r2SCAN predicts that Na2InGaSe4 [I-4, no. 82] (external pressure of 1 GPa) has a lowest optical phonon at the zone centre (negative if imaginary) of 53.76 cm⁻¹.
PBEsol gives CaAlF6 [Fm-3m, no. 225] (+1.5% axial strain along [111] at fixed cross-section) a lowest optical phonon at the zone centre (negative if imaginary) of 56.51 cm⁻¹.
r2SCAN gives NbRh3Ge2 [P4/mmm, no. 123] a lowest optical phonon at the zone centre (negative if imaginary) of 74.61 cm⁻¹.
HSE06 gives TeSe3O [P1] (+2% biaxial strain in the (010) plane) a lowest optical phonon at the zone centre (negative if imaginary) of 30.46 cm⁻¹.
PET-OMat-S (machine-learned potential) predicts that Zr5Co [P4/mmm] (+3% shear strain between [100] and [001]) has a lowest optical phonon at the zone centre (negative if imaginary) of 50.41 cm⁻¹.
r2SCAN predicts that In4BAs2PSb2 [Cm, no. 8] (-2.4% biaxial strain parallel to (001)) has a lowest optical phonon at the zone centre (negative if imaginary) of 32.03 cm⁻¹.
MACE-MPA-0 (machine-learned potential) predicts that GePtO4 [Cmmm, no. 65] has a lowest optical phonon at the zone centre (negative if imaginary) of 74.64 cm⁻¹.
HSE03 predicts that L10 manganese aluminum (-0.8% biaxial strain parallel to (110)) (remark: doubtful) has a lowest optical phonon at the zone centre (negative if imaginary) of 250.5 cm⁻¹.
HSE12 gives CsK2ScP2O8 [P-3m1, no. 164] a lowest optical phonon at the zone centre (negative if imaginary) of 51.16 cm⁻¹.
PET-MAD-S 1.6 (machine-learned potential) predicts that hexagonal ZrO [P-62m] (-0.8% uniaxial strain along [1-100]) has a lowest optical phonon at the zone centre (negative if imaginary) of 195.7 cm⁻¹.
HSE06 gives NbCoNiAl [F-43m, no. 216] (remark: doubtful) a lowest optical phonon at the zone centre (negative if imaginary) of 189.9 cm⁻¹.
PBEsol predicts that B2 NiMn [Pm-3m] (+3% uniaxial strain along [001]) has a lowest optical phonon at the zone centre (negative if imaginary) of 253.8 cm⁻¹.